Computed values

When Ti<sub>8</sub>V<sub>4</sub>PdAu<sub>3</sub> (space group Cm, #8) is calculated with PET-OMAD-S (machine-learned potential), the G<sub>H</sub> is 77.22 GPa, the VRH-averaged elastic modulus E is 198.6 GPa, the highest Γ-point phonon frequency of the simulation cell is 306.7 cm-1, the mixing enthalpy with respect to Ama2 Ti<sub>2</sub>VAu and Ama2 Ti<sub>2</sub>VPd is 0.501 meV/atom, the Poisson's ratio (Hill) is 0.286 and the longitudinal sound velocity v<sub>l</sub> (polycrystalline) is 5.408 km s⁻¹.

When Mg2In5Bi (space group Pbam) is calculated with PET-MAD-S 1.6 (machine-learned potential) (remark: without LO-TO splitting), the maximum zone-center phonon frequency (no LO-TO splitting) is 159 cm-1.

When neutral antisite zirconium on the bromine sublattice (Zr<sub>Br</sub>) in ordered ZrBr<sub>1.5</sub>Cl<sub>1.5</sub> (space group P-62m, #189) (24 atoms per supercell) is calculated with r²SCAN+D3(BJ), the avg. 1NN radial relaxation around the defect (+ outward, − inward) is -0.473 Å and the maximum displacement of a host atom from its unrelaxed position is 0.795 Å.

When Ag<sub>3</sub>AuS<sub>2</sub> (space group C2/c, #15) is calculated with r2SCAN meta-GGA, the lattice parameter along the a axis is 8.938 Å, the lattice parameter b is 12.80 Å and the lattice constant c is 4.943 Å.

When the (110) facet of TaAu<sub>2</sub>Cu (space group P4/mmm, #123) (d<sub>slab</sub> = 8.2 Å) is calculated with EAM (force field), the E<sub>surf</sub> is 1.17 J m⁻².

We ran r²SCAN+D3(BJ) on a neutral silicon monovacancy (V<sub>Si</sub>) in Y<sub>2</sub>Rh<sub>3</sub>Si (space group R-3m, #166) (24-atom cell, chemical potentials of the pure elements) and found that its ΔE<sub>f</sub> is 3.75 eV.

When Sn<sub>2</sub>Ge<sub>4</sub>Te<sub>3</sub>S<sub>3</sub> (space group Pm, #6) is calculated with MACE-MPA-0 (machine-learned potential) (remark: doubtful: it relaxed to a cell whose proportions differ from the given one's by over 8%), the E<sub>f</sub> is -0.19 eV atom⁻¹.

When a 2D sheet of ordered Hf<sub>0.4</sub>Zr<sub>0.6</sub>S<sub>1.4</sub>Se<sub>0.6</sub> is calculated with vdW-DF-C09, the CBM depth below vacuum is 5.28 eV.

When the (10-10) surface of Y3NiGa3Si2 (space group P-62m) (5.9 Å film) is calculated with r²SCAN+rVV10, the E<sub>surf</sub> is 1.33 J m⁻².

We ran r²SCAN+rVV10 on the (100) surface of Nb2Fe (space group I4/mmm) (7.8 Å film) and found that its DOS within ~0.2 eV of E<sub>F</sub> is 0.982 states/eV per atom, its degree of spin polarisation around E<sub>F</sub> is 8.94 % and its maximum local spin moment is 2.886 Bohr magnetons.

When germanium substituting for arsenic (Ge<sub>As</sub>) in ScAsTe (space group P4/nmm, #129) (site fraction 1/8) is calculated with r2SCAN meta-GGA, the lattice parameter along the a axis is 3.904 Å, the lattice constant c is 8.780 Å, the average bond length at the dopant site (8 nearest neighbors) is 2.846 Å and the change in average atomic volume is -0.256 %.

We ran DFT-LDA on CoGaGe (space group P4/nmm, #129) (remark: doubtful; without LO-TO splitting) and found that its maximum zone-center phonon frequency (no LO-TO splitting) is 287 cm-1.